Computed values

Q: What does r2SCAN + SOC give for CaZnGeO4 (Cmcm)?
A: The r2SCAN+SOC band gap is 3.03 eV.

Task: estimate the r2SCAN result for TaIrAl (I4mm).
Answer: number of electrons in occupied 5d states per Ta atom 4.1, normalized first moment of the occupied Ta 5d projected density of states about EF -2.35 eV, number of electrons in occupied 5d states per Ir atom 8.0, normalized first moment of the occupied Ir 5d projected density of states about EF -3.43 eV, number of electrons in occupied 3p states per Al atom 2.3 and normalized first moment of the occupied Al 3p projected density of states about EF -4.06 eV